Simulation summary

Within r²SCAN, substitutional Ga on the Ge/Si site at the NiSi₀.₅Ge₀.₅(010)/Si₀.₅Ge₀.₅(001) interface (2D concentration of 0.81×10¹⁴ atoms per cm²) (remark: the Fermi level reaches a band edge; an idealized interface; this method failed its lab check) is found to have an electron barrier change due to interface doping, ΦBn(doped) − ΦBn(clean) of 0.01 eV.
HgₓMg₁₋ₓS (x = 0.5625)/Hg₀.₃₁₂₅Zn₀.₆₈₇₅Se₀.₆₈₇₅Te₀.₃₁₂₅, coherently strained to (001)-oriented InP was studied in HSE06 with spin–orbit coupling, where its conduction band lineup (second layer measured from the first layer) equals 0.250 eV, its valence band lineup (first layer measured from the second layer) equals -0.970 eV, its computed Eg(first layer) equals 1.735 eV and its computed Eg(second layer) equals 1.015 eV.
I-42d CuGaTe2(110) on I-42d CuInTe2(110) was studied in r²SCAN+rVV10, where its work of separation equals 0.96 J m-2, its minimum distance across the interface equals 2.57 Å and its dipole-induced energy shift at the interface equals 0.07 eV.
PtSeTe on MoSe2 was studied in r²SCAN+rVV10, where its interfacial binding energy (Eb) equals 15.90 meV/Å², its vertical distance between the layers equals 3.659 Å and its interface dipole (ID) equals -0.065 eV.
cubic CsPbCl₃(110) on rhombohedral SrCN₂(011̄2) was studied in r²SCAN+rVV10, where its work of separation equals 0.44 J m-2, its minimum interfacial distance equals 2.64 Å and its dipole-induced potential shift at the interface equals 1.74 eV.
Within r²SCAN+rVV10 with HSE06 band edges, the cubic AlAs(110)/tetragonal CdSiAs₂(110) heterojunction, coincidence cell 3 (remark: this method missed its lab check) is found to have a valence band lineup (film measured from the substrate) of -0.35 eV and a conduction band lineup (film measured from the substrate) of 0.18 eV.
Within r²SCAN, Se substituting for Ge or Si at the CoSi₂(001)/Si₀.₅Ge₀.₅(001) interface (2D concentration of 1.62×10¹⁴ atoms per cm²) (remark: the contact is strongly strained; a lone dopant may differ; an idealized interface; this method failed its lab check) is found to have a substitutional impurity energy on the silicon site in the bulk region of Si₀.₅Ge₀.₅, referenced to the principal interface site of 1.50 eV, a substitutional impurity energy on the germanium site in the bulk region of Si₀.₅Ge₀.₅, referenced to the principal interface site of 1.36 eV, an energy at the Si site in the seventh atomic layer of Si₀.₅Ge₀.₅ relative to the main interface site of 1.46 eV, an energy of the impurity replacing Si in the third atomic layer of Si₀.₅Ge₀.₅ with respect to the main interface site of 1.04 eV, an energy of the Ge-site substitutional defect in the first atomic layer on the Si₀.₅Ge₀.₅ side, relative to the primary interface site of 0.36 eV and an energy of the Si-site substitutional defect in the first atomic layer on the CoSi₂ side, relative to the primary interface site of 0.00 eV.
the interface between Ca(001) and TaB(111) (CrB structure) was studied in r²SCAN+rVV10, where its work of separation equals 2.04 J m-2, its work of adhesion (capped at twice the metal surface energy) equals 1.10 J m-2, its equilibrium contact angle equals 0 degrees and its interface distance d_int equals 2.25 Å.